First-principles data

tetragonal Cs3TiCl7 (P4/mbm) by r²SCAN+rVV10 => average Bader charge of Cs 0.88 e, average Bader charge of Ti 2.12 e, average Bader charge of Cl -0.68 e
tetragonal Rb3NiH5 (P4/mbm) by r²SCAN => average Bader charge of Rb 0.79 e, average Bader charge of Ni 0.21 e, average Bader charge of H -0.52 e